Simulation summary

PET-OMAD-S (machine-learned potential) gives Sn-site Al (AlSn) in IrSn (space group P-3m1, trigonal) (1 in 18) a substitutional energy of -0.1 eV.
GGA-PBEsol predicts that the La5RuTe4 (001) surface (space group I4/m, tetragonal) (12.8 Å film) has a work function φ of 3.2 eV.
r²SCAN gives the (010) surface of Li4CuNCl2 (space group Immm) (14.7 Å film) a mean nearest-neighbour (NN) spacing of 2.044 Å, a film thickness t from the outermost nuclear positions of 13.88 Å and a separation of the closest pair of atoms of 1.809 Å.
r²SCAN gives Ag2AuIn2Sb2 (space group P-1) an a-axis lattice constant of 4.502 Å, a b of 6.827 Å, a c-axis lattice parameter of 6.967 Å, a mass per unit volume of 8.612 g cm⁻³, a mean nearest-neighbour (NN) spacing of 2.771 Å and an average distance from Au to its 7 nearest neighbors of 2.848 Å.
GGA-PBEsol predicts that a neutral Al-site vacancy (VAl) (site 5 of 5) in In2Al5P3Sb4 (space group Cm, monoclinic) (42-atom cell, from the pure elements) has a defect formation enthalpy ΔHf of 1.9 eV.
GW (G0W0 from PBE) gives GaAl3As2Sb2 (space group Pm, monoclinic) a calculated E_gap of 1.3 eV.
HSEsol gives Mn2Fe3Pt2Ni3 (space group P4mm) (remark: not the ground state) a net magnetization of 2.1 Bohr magnetons per atom.
HSE gives a neutral Ar interstitial (Ar(i)) in RbHgBiBr6 (space group P312, trigonal) (27-atom cell, from the pure elements) (remark: doubtful: it includes the strain energy of another functional's geometry) a defect formation enthalpy ΔHf of 0.5 eV.
GGA-PBEsol gives the ScCuIn (11-20) surface (space group P6_3/mmc, hexagonal) (9.0 Å film) a mean density of states in a window of roughly ±0.2 eV centred on EF of 0.858 states/eV per atom.
r2SCAN+D3(BJ) gives a two-dimensional crystal of Zr3VSe8 (space group R-3m, rhombohedral) (1 layer) (remark: doubtful: it includes the strain energy of another functional's geometry) an E_form of -1.2 eV per atom.
vdW-DF3-opt2 gives the (10-10) surface of V3W3Ge2 (space group R32) (3.9 Å film) (remark: doubtful: it includes the strain energy of another functional's geometry) a surface formation energy of 2.7 J/m².
BEEF-vdW gives Cu2ZnSnSe2Te2 (space group Fmm2) a mean density of states in a window of roughly ±0.4 eV centred on EF of 0.172 states/eV per atom.
r2SCAN+SOC gives the MoCu4 (110) surface (space group I4/mmm, tetragonal) (3.6 Å film) (remark: doubtful: it includes the strain energy of another functional's geometry) a surface formation energy of 1.9 J/m².
GGA-PBEsol predicts that Hf3InP (space group Cmcm, orthorhombic) has a mean density of states in a window of roughly ±0.4 eV centred on EF of 0.645 states/eV per atom.
GGA-PBEsol gives the Zr2PdGa (110) surface (space group P4/mmm, tetragonal) (6.4 Å film) a surface formation energy of 1.7 J/m².
GGA-PBEsol gives the (11-20) surface of RuTlTeO6 (space group P312) (7.9 Å film) a work function φ of 5.8 eV.
HSEsol gives Al-site Cu (CuAl) in CsCl-type PdAl (1 in 16) a mean density of states in a window of roughly ±0.4 eV centred on EF of 0.264 states/eV per atom.
r2SCAN+SOC gives Hf-site W (WHf) in Hf2InN (space group P6_3/mmc, hexagonal) (1 in 16) a mean density of states in a window of roughly ±0.4 eV centred on EF of 0.341 states/eV per atom.
HISS predicts that PdPb2 (space group I4/mcm, tetragonal) has a mean density of states in a window of roughly ±0.2 eV centred on EF of 0.416 states/eV per atom.
rVV10 predicts that a two-dimensional crystal of SnGeSSe3 (space group P2_1/m, monoclinic) (2 layers) has a cleaving energy of 0.4 J/m².
AM05 gives the Cs2RbNbOF5 (100) surface (space group I4mm, tetragonal) (6.6 Å film) a work function φ of 0.5 eV.
r²SCAN gives Ga-site Si (SiGa) in NbPt9Ga2 (space group P4/mmm, tetragonal) (1 in 4) an a-axis lattice constant of 3.951 Å, a c-axis lattice parameter of 11.75 Å, a mean distance between the dopant and its 12 nearest neighbours of 2.825 Å and a volumetric strain based on volume per atom of 0.500 %.
MVS gives the (100) surface of Pd5Au (space group C2/m) (4.5 Å film) a mean density of states in a window of roughly ±0.2 eV centred on EF of 2.112 states/eV per atom.
r²SCAN predicts that the SrAl2Ge2O8 (11-20) surface (space group P-3, trigonal) (8.0 Å film) has an ionization potential of 5.9 eV.
HSE06+D3 predicts that AgSeSTaO7 (space group Ama2, orthorhombic) has a mass per unit volume of 5.395 g cm⁻³, a mean nearest-neighbour (NN) spacing of 1.738 Å, an a-axis lattice constant of 7.194 Å, a b of 7.953 Å, a c-axis lattice parameter of 11.02 Å and an average distance from Se to its 3 nearest neighbors of 1.704 Å.
LDA predicts that P substituting for S (1-fold site) in BiSbOS2 (space group P4/nmm) (12.5% P) (remark: doubtful) has a net spin magnetisation per cell of 0.206 Bohr magnetons and a largest local spin magnetic moment μ_spin of 0.095 Bohr magnetons.
r2SCAN+rVV10 predicts that Hf2VS6 (space group R-3, rhombohedral) has a net magnetization of 0.1 Bohr magnetons per atom.
r²SCAN predicts that a neutral S-site vacancy (VS) (site 1 of 4) in TiMo3S4Se4 (space group P3m1, trigonal) (36-atom cell, from the pure elements) (remark: doubtful: it includes the strain energy of another functional's geometry) has a defect formation enthalpy ΔHf of 3.3 eV.
r²SCAN predicts that O-site P (PO) (site 2 of 3) in GeO2 (space group Ama2, orthorhombic) (1 in 24) has a substitutional energy of 4.1 eV.
LDA predicts that Pt3Zn2 (space group R-3m, rhombohedral) has a mean density of states in a window of roughly ±0.2 eV centred on EF of 0.511 states/eV per atom.
LDA gives a sheet of Nb2Se3 (space group P3m1) (1 layer) (remark: doubtful) a work function φ of 5.4 eV.
HSE gives the (100) surface of YRh2B2C (space group I4/mmm) (9.4 Å film) a mean density of states in a window of roughly ±0.2 eV centred on EF of 0.192 states/eV per atom.